Simulation summary

- InGaZnO4 (R3m) with Sr on 6.25% of the Zn sites (7.7×10²⁰ cm⁻³), crystal with Ga and Zn in separate layers, periodic array of neutral dopants, at the undoped r2SCAN lattice, site symmetry m, no spin-orbit coupling: LAK on r2SCAN geometries (remark: not checked against measurements) dopant scattering potential for electrons (rms matrix element times cell volume, between states 0.60 Å⁻¹ apart and 1.09 eV from the band edge) 22 eV Å³
- Y-doped InGaZnO4 (R3m, 11.1% of Zn sites substituted, 1.4×10²¹ cm⁻³), host crystal with unmixed Ga and Zn layers at its undoped r2SCAN lattice constants, regularly spaced neutral dopants, without spin-orbit effects: HSE06 on r2SCAN geometries (remark: not checked against measurements) dopant scattering potential for electrons (rms matrix element times cell volume, between states 0.73 Å⁻¹ apart and 1.51 eV from the band edge) 5 eV Å³
- chlorine-doped cubic ZnS (space group F-43m), 1.56% S-site substitution, 4.0×10²⁰ cm⁻³, neutral dopants on a regular lattice, r2SCAN cell of the dopant-free crystal, SOC off: LAK on r2SCAN geometries (remark: not checked against measurements) dopant scattering potential for electrons (rms matrix element times cell volume, between states 0.51 Å⁻¹ apart and 0.81 eV from the band edge) 140 eV Å³
- InGaZnO4 (space group R3m) with 6.25% W substitution on the Ga sublattice (7.7×10²⁰ cm⁻³), Ga and Zn separated into different layers, periodic neutral dopants, undoped r2SCAN lattice parameters, site sym. 3m, w/o SOC: LAK on r2SCAN geometries (remark: not checked against measurements; another form is close in energy, and other methods may prefer it) dopant scattering potential for electrons (rms matrix element times cell volume, between states 0.60 Å⁻¹ apart and 1.09 eV from the band edge) 33 eV Å³
- V-doped ZnO (P63mc, 1.39% of Zn sites substituted, 5.9×10²⁰ cm⁻³), neutral dopants on a regular lattice, r2SCAN cell of the dopant-free crystal, SOC off: LAK on r2SCAN geometries (remark: not checked against measurements) dopant scattering potential for electrons (rms matrix element times cell volume, between states 0.40 Å⁻¹ apart and 0.54 eV from the band edge) 16 eV Å³
- F-43m InP containing 6.1×10²⁰ cm⁻³ of B_In defects (3.12% of In sites), ordered neutral dopants, r2SCAN+rVV10 lattice parameters of the pristine host, spin-orbit coupling neglected: LAK on r2SCAN geometries (remark: not checked against measurements) dopant scattering potential for electrons (rms matrix element times cell volume, between states 0.93 Å⁻¹ apart and 0.90 eV from the band edge) 290 eV Å³
- La-doped InGaZnO4 (R3m, 11.1% of Zn sites substituted, 1.4×10²¹ cm⁻³), host crystal with unmixed Ga and Zn layers at its undoped r2SCAN lattice constants, regularly spaced neutral dopants, without spin-orbit effects: TASK on r2SCAN geometries (remark: not checked against measurements) dopant scattering potential for electrons (rms matrix element times cell volume, between states 0.73 Å⁻¹ apart and 1.51 eV from the band edge) 17 eV Å³
- cubic BN (F-43m) with Se on 3.12% of the N sites (2.7×10²¹ cm⁻³), periodic array of neutral dopants, at the undoped r2SCAN lattice, no spin-orbit coupling: HSE06 on r2SCAN geometries (remark: not checked against measurements) dopant scattering potential for electrons (rms matrix element times cell volume, between states 1.74 Å⁻¹ apart and 0.00 eV from the band edge) 58 eV Å³